{"formula": "PtIn3", "sg": "Cmcm", "xc": "r²SCAN", "bulk modulus B [GPa]": 89}
{"formula": "TlNdSe2", "sg": "R-3m", "xc": "r²SCAN", "bulk modulus B [GPa]": 40}
{"formula": "orthorhombic TaMo4Ga", "sg": "Cmmm, No. 65", "xc": "r²SCAN", "bulk modulus B [GPa]": 223}
{"formula": "monoclinic BaPdPt2", "sg": "Cm, No. 8", "xc": "r²SCAN", "bulk modulus B [GPa]": 123}
{"formula": "trigonal RbLa15Ge6Te12", "sg": "P-31m, No. 162", "xc": "r²SCAN", "bulk modulus B [GPa]": 24}
{"formula": "CaLaCoCuGe2N2", "sg": "Pmm2", "xc": "r²SCAN", "bulk modulus B [GPa]": 114}
{"formula": "Mg5Zn3O8", "sg": "P4/mmm", "xc": "r²SCAN", "bulk modulus B [GPa]": 176}
{"formula": "PbCdI4", "sg": "I41/a", "xc": "r2SCAN+rVV10", "bulk modulus B [GPa]": 28}